Crystal	Space group	System	Theory	Remark	Surface energy [J/m²]
rubidium magnesium iron hydride Rb₂MgFeH₆	P3̄m1	(112̄0) facet, 6.0 Å thin film	GGA-PBEsol	-	0.3
strontium yttrium fluoride SrY₂F₈	C2	(001) facet, 15.4 Å thin film	DFT-LDA	doubtful: it includes the strain energy of another functional's geometry	0.7
TiNiAg	I4mm	(110) surface, 6.7 Å film	GGA-PBEsol	-	1.8
Au-Cu-Sn compound Au₂CuSn₃	P6₃22	(112̄0) facet, 7.4 Å thin film	HISS	doubtful: it includes the strain energy of another functional's geometry	0.7
perovskite calcium metastannate	-	(100) facet, 5.7 Å thin film	N12	doubtful: it includes the strain energy of another functional's geometry	1.1
iridium germanide IrGe	Pnma	(100) facet, 8.3 Å thin film	HSE06 hybrid DFT	doubtful: it includes the strain energy of another functional's geometry	2.4
Co-Pt compound CoPt₅	Cmmm	(010) facet, 17.4 Å thin film	N12	doubtful: it includes the strain energy of another functional's geometry	1.9
W-Ag compound W₇Ag	Cmmm	(100) facet, 7.9 Å thin film	r2SCAN+SOC	doubtful: it includes the strain energy of another functional's geometry	3.6
Ir-Pt compound IrPt₈	I4/mmm	(110) facet, 11.7 Å thin film	HSE06 hybrid DFT	doubtful: it includes the strain energy of another functional's geometry	1.9
lanthanum ruthenium silicide La₂RuSi	R3m	(112̄0) facet, 6.3 Å thin film	PET-MAD-S 1.6 (machine-learned potential)	-	1.0
Fe4PdNi7	P-1	(001) surface, 12.3 Å film	HSE06 hybrid DFT	doubtful: it includes the strain energy of another functional's geometry	2.0
Nb-V-Mo compound Nb₂V₃Mo₂	R3̄m	(101̄1) facet, 7.5 Å thin film	r2SCAN meta-GGA	-	2.9
CsGeBiBr₆	P312	(112̄0) facet, 3.6 Å thin film	HSE06 hybrid DFT	doubtful: it includes the strain energy of another functional's geometry	0.1
Sc₂SbBi	Pbcm	(010) facet, 10.8 Å thin film	MACE-MPA-0 (machine-learned potential)	-	0.7
wolframite-type MgMoO4	P2/c	(010) surface, 5.7 Å film	HSE06 hybrid DFT	-	0.4
Ba-Pd-Ni-Ga compound BaPdNiGa	R3m	(112̄0) facet, 8.6 Å thin film	vdW-DF-cx	doubtful: it includes the strain energy of another functional's geometry	1.1
BeHgZnTe3	Imm2	(010) surface, 4.3 Å film	HSE06 hybrid DFT	-	0.2
calcium palladium aluminum silicide CaPdAlSi₂	I4̄m2	(100) facet, 6.1 Å thin film	HSE06 hybrid DFT	doubtful: it includes the strain energy of another functional's geometry	1.2
Hf₄SiP	P4/mcc	(101) facet, 4.0 Å thin film	BLYP	doubtful: it includes the strain energy of another functional's geometry	1.5
hafnium titanium vanadium nitride HfTi₂V₂N₅	I4/mmm	(110) facet, 6.3 Å thin film	DFT-LDA	doubtful: it includes the strain energy of another functional's geometry	1.7
Ba-Ag-In compound Ba₂Ag₆In	P3̄m1	(101̄1) facet, 8.2 Å thin film	HSE06 hybrid DFT	doubtful: it includes the strain energy of another functional's geometry	0.6
Sr-Rh-Sn compound SrRhSn	P4/nmm	(100) facet, 9.0 Å thin film	HSE06 hybrid DFT	doubtful: it includes the strain energy of another functional's geometry	0.7
Zr₈CN₂	C2/m	(010) facet, 11.5 Å thin film	PET-OMAD-S (machine-learned potential)	-	1.8
W3Cr2	P4/mmm	(001) surface, 7.6 Å film	HSE06 hybrid DFT	doubtful: it includes the strain energy of another functional's geometry	4.5
IrCo5Ni	I4mm	(100) surface, 6.3 Å film	r2SCAN meta-GGA	-	2.5
TlHClBr	Cm	(010) facet, 7.5 Å thin film	PET-OMAD-S (machine-learned potential)	-	0.1
WSTe	F4̄3m	(110) facet, 9.0 Å thin film	GGA-PBEsol	-	1.1
Ti3TaIn2	P-3m1	(11-20) surface, 9.3 Å film	r2SCAN meta-GGA	-	1.8
SrCaNI	R-3m	(11-20) surface, 5.8 Å film	r2SCAN+D3(BJ)-ATM+SOC	doubtful: it includes the strain energy of another functional's geometry	0.8
scandium nickel gallium germanide Sc₄Ni₂GaGe₄	C2/m	(110) facet, 3.8 Å thin film	HSE12s	doubtful: it includes the strain energy of another functional's geometry	1.7
La-Pd-Sn compound La₂Pd₆Sn	P3̄m1	(101̄1) facet, 3.9 Å thin film	GGA-PBEsol	-	1.2
AlGa₂AsTe₃	Cm	(010) facet, 10.2 Å thin film	PET-OMat-S (machine-learned potential)	-	0.3